Formula & Case & Theory & Remark & Calculated change in E_g with doping (host-like valence edge to host-like conduction edge) [eV] \\
\hline
Ge-doped InP (F-43m, 7.3×10²⁰ cm⁻³, 3.7% of P sites substituted) & without spin-orbit coupling, r2SCAN+rVV10 cell size and shape kept as before doping, periodically spaced neutral dopants & r2SCAN & the same calculation in HSE06 missed its lab check & -0.169 \\
P6₃mc phase of ZnO with 2.08% of its zinc atoms replaced by niobium (8.8×10²⁰ cm⁻³) & periodic array of neutral dopants, at the undoped r2SCAN lattice, site symmetry m, no spin-orbit coupling & LAK on r²SCAN geometries & the same calculation in HSE06 missed its lab check; another form is close in energy, and other methods may prefer it & 0.002 \\
beta-Ga₂O₃ (C2/m) containing 1.6×10²¹ indium atoms per cubic centimeter in place of 4.17% of its gallium atoms & neutral dopant in a periodic supercell, site coordinated by 6 O, undoped r2SCAN lattice parameters, C_s site symmetry, without SOC & TASK on r²SCAN geometries & the same calculation in HSE06 missed its lab check & 0.026 \\
Fd-3m Si with [Te_Si] = 1.5×10²¹ cm⁻³ (3.12% of lattice sites) & periodic charge-neutral doping, pristine r2SCAN lattice constants, SOC not included & HSE06 on r²SCAN geometries & this method missed its lab check & -0.225 \\
P42/mnm SnO₂ with [Ta_Sn] = 1.1×10²¹ cm⁻³ (4.17% of Sn sites) & periodic charge-neutral doping, pristine r2SCAN lattice constants, SOC not included & TASK on r²SCAN geometries & the same calculation in HSE06 missed its lab check & 0.108 \\
In-doped Si₃Ge (P-4m2, 6.25% of Ge sites substituted, 7.5×10²⁰ cm⁻³) & periodically doped ordered alloy, neutral impurities, r2SCAN cell parameters from before doping, excluding SOC & HSE06 on r²SCAN geometries & this method missed its lab check & -0.142 \\
Br-substituted 2H-MoS₂ (P63/mmc, 6.25% of the S sublattice, 2.3×10²¹ dopants/cm³) & layered bulk crystal, periodic neutral dopants, pristine r2SCAN+rVV10 cell, no SOC & r²SCAN on r²SCAN+rVV10 geometries & the same calculation in HSE06 missed its lab check; its carriers are neither clearly free nor bound & -0.143 \\
Si (Fd-3m) with Tl on 1.56% of the Si sites (7.7×10²⁰ cm⁻³) & periodic array of neutral dopants, at the undoped r2SCAN lattice, no spin-orbit coupling & HSE06 on r²SCAN geometries & this method missed its lab check & -0.222 \\
P-doped 4H-SiC (P6₃mc, 3.0×10²¹ cm⁻³, 6.25% of Si sites substituted) & ordered array of neutral impurities on quasi-cubic (k) sites, 4 nearest-neighbor C, pure host's r2SCAN lattice, local symmetry 3m, spin-orbit coupling neglected & LAK on r²SCAN geometries & the same calculation in HSE06 missed its lab check; another form is close in energy, and other methods may prefer it & -0.089 \\
beta-Ga₂O₃ (C2/m) containing 1.6×10²¹ thallium atoms per cubic centimeter in place of 4.17% of its gallium atoms & neutral dopant in a periodic supercell, site coordinated by 6 O, undoped r2SCAN lattice parameters, C_s site symmetry, without SOC & r2SCAN & the same calculation in HSE06 missed its lab check & -0.157 \\
Si-doped InP (F-43m, 6.1×10²⁰ cm⁻³, 3.12% of P sites substituted) & without spin-orbit coupling, r2SCAN+rVV10 cell size and shape kept as before doping, periodically spaced neutral dopants & TASK on r²SCAN geometries & the same calculation in HSE06 missed its lab check & -0.074 \\
SiGe (F-43m) with Sb on 3.12% of the Ge sites (7.3×10²⁰ cm⁻³) & ordered alloy, periodic array of neutral dopants, at the undoped r2SCAN lattice, no spin-orbit coupling & LAK on r²SCAN geometries & the same calculation in HSE06 missed its lab check & -0.014 \\
heavily Si-doped In₂O₃ (Ia-3) with 3.12% substitution on the In sublattice (9.5×10²⁰ cm⁻³) & neutral dopant in a periodic supercell, site coordinated by 6 O, undoped r2SCAN lattice parameters, site symmetry -3, without SOC & LAK on r²SCAN geometries & the same calculation in HSE06 missed its lab check; another form is close in energy, and other methods may prefer it & -0.086 \\
In₂O₃ (Ia-3) at a substitutional W doping level of 1.9×10²¹/cm³ (6.25% of In positions) & neutral dopant in a periodic supercell, site coordinated by 6 O, undoped r2SCAN lattice parameters, site symmetry 2, without SOC & HSE06 on r²SCAN geometries & this method missed its lab check; another form is close in energy, and other methods may prefer it & -0.019 \\
Ta-doped 2H-WS₂ (P63/mmc) with 2% of W sites substituted (3.7×10²⁰ cm⁻³) & layered bulk crystal, periodic neutral dopants, pristine r2SCAN+rVV10 cell, no SOC & TASK on r²SCAN+rVV10 geometries & the same calculation in HSE06 missed its lab check & -0.034 \\
C-substituted Si₃Ge (P-4m2, 4.17% of the Si sublattice, dopant concentration 1.5×10²¹ cm⁻³) & ordered alloy, periodic array of neutral dopants, site beside 4 Si, at the undoped r2SCAN lattice, site symmetry -42m, no spin-orbit coupling & LAK on r²SCAN geometries & the same calculation in HSE06 missed its lab check; another form is close in energy, and other methods may prefer it & -0.044 \\